compound, symmetry, system, method, calculated band gap [eV]
rhombohedral LaFeO3, R-3c, -, r2SCAN-L, 0.00
InZr4Cu, P4/mmm, -, HSE06, 0.00
Ag2GaBSSe3, P1, -1% isotropic strain within the (001) plane, DD-RSH-CAM, 2.50
RbK2TlBr4, P2/m, +3.6% isotropic strain within the (001) plane, PBEsol, 3.57